First-principles data

| Formula | Space group | Case | Theory | Remark | Result |
|---|---|---|---|---|---|
| SrNiO₂ | No. 63 | (001) slab, film thickness 5.6 Å | LDA | - | electronic DOS in a window of about ±0.2 eV centered on the Fermi energy 0.807 states/eV per atom; spin polarisation in the vicinity of the Fermi level -99.28 %; largest local magnetic moment (spin contribution) 0.662 μB |
| Zr₂Ni | No. 140 | - | PBE | - | electronic DOS in a window of about ±0.2 eV centered on the Fermi energy 1.020 states/eV per atom |
| NiIrSi₂ | No. 31 | (100) slab, film thickness 6.9 Å | r2SCAN | - | electronic DOS in a window of about ±0.2 eV centered on the Fermi energy 0.483 states/eV per atom |
| PdAu | - | (11-20) film, film thickness ~7 Å, {110}-oriented with respect to the parent cubic axes | r2SCAN | doubtful | electronic DOS in a window of about ±0.2 eV centered on the Fermi energy 0.638 states/eV per atom |
| TaNiB₂ | No. 62 | (001) slab, film thickness 12.2 Å | r2SCAN | - | electronic DOS in a window of about ±0.2 eV centered on the Fermi energy 0.459 states/eV per atom |
| PtCoOSe | No. 160 | (11-20) slab, film thickness 9.4 Å | PBE+U | - | electronic DOS in a window of about ±0.2 eV centered on the Fermi energy 0.516 states/eV per atom |
| MoGeSi | No. 63 | (001) slab, film thickness 9.3 Å | PBE | - | electronic DOS in a window of about ±0.2 eV centered on the Fermi energy 0.616 states/eV per atom |
| TiMo₂ | No. 69 | (001) slab, film thickness 19.7 Å | PBEsol | - | electronic DOS in a window of about ±0.2 eV centered on the Fermi energy 1.034 states/eV per atom |
| ZrTiN2 | R-3m | (11-20) surface, 7.8 Å film | optB88-vdW | doubtful | electronic DOS in a window of about ±0.2 eV centered on the Fermi energy 0.490 states/eV per atom |
| Mo | Im-3m | (111) surface, 4.5 Å film | BLYP | doubtful | electronic DOS in a window of about ±0.2 eV centered on the Fermi energy 0.718 states/eV per atom |
| TiMoSi₄ | No. 22 | (110) slab, film thickness 4.0 Å | PBE | - | electronic DOS in a window of about ±0.2 eV centered on the Fermi energy 0.608 states/eV per atom |
| RhNiAs | P4/nmm | (100) surface, 5.3 Å film | PBEsol | doubtful | electronic DOS in a window of about ±0.2 eV centered on the Fermi energy 0.652 states/eV per atom |
| TiNbSiGe | Cm | (010) surface, 7.2 Å film | WC | - | electronic DOS in a window of about ±0.2 eV centered on the Fermi energy 0.763 states/eV per atom |
| CoCuSi₄ | No. 166 | (11-20) slab, film thickness 7.7 Å | PBEsol | - | electronic DOS in a window of about ±0.2 eV centered on the Fermi energy 0.320 states/eV per atom |
| PtNiSi₂ | No. 26 | - | r²SCAN+rVV10 | - | electronic DOS in a window of about ±0.2 eV centered on the Fermi energy 0.216 states/eV per atom |
| Ti2NbN3 | I4/mmm | (001) surface, 19.2 Å film | PBEsol | - | electronic DOS in a window of about ±0.2 eV centered on the Fermi energy 0.427 states/eV per atom |
| α-silver difluoride | No. 61 | sheet, 2-layer stack | r²SCAN+D3(BJ) | - | electronic DOS in a window of about ±0.2 eV centered on the Fermi energy 0.559 states/eV per atom |
| B2 TiOs | No. 221 | (110) slab, film thickness 13.0 Å | PBE | - | electronic DOS in a window of about ±0.2 eV centered on the Fermi energy 0.614 states/eV per atom |
| Cu3Au-type PdCu₃ | - | (111) slab, film thickness 4.3 Å | LDA | - | electronic DOS in a window of about ±0.2 eV centered on the Fermi energy 0.434 states/eV per atom |
| PtNiCu₂ | No. 8 | (010) slab, film thickness 4.0 Å | BLYP | - | electronic DOS in a window of about ±0.2 eV centered on the Fermi energy 0.934 states/eV per atom; largest local magnetic moment (spin contribution) 0.702 μB |
| TaAl | P-6m2 | (11-20) surface, 8.8 Å film | PBE | - | electronic DOS in a window of about ±0.2 eV centered on the Fermi energy 0.741 states/eV per atom |
| PtSn | - | (10-10) film, t ≈ 7 Å, outermost Sn atoms replaced with Ge | LDA | - | electronic DOS in a window of about ±0.2 eV centered on the Fermi energy 0.445 states/eV per atom |
| TiPtSi₂ | No. 31 | (100) slab, film thickness 8.0 Å | PBEsol | - | electronic DOS in a window of about ±0.2 eV centered on the Fermi energy 0.495 states/eV per atom |
| face-centered cubic magnesium metal | - | (311) slab, film thickness 6.8 Å | PBEsol | - | electronic DOS in a window of about ±0.2 eV centered on the Fermi energy 0.529 states/eV per atom |